Calculated properties

LuHO2 in P21/m, monoclinic was studied in DFT (PBEsol), where its avg. NN distance at the Lu site (7 neighbors) equals 2.277 angstrom.

YLuC3N6 in Cm was studied in DFT (r2SCAN), where its avg. NN distance at the Lu site (7 neighbors) equals 2.389 angstrom.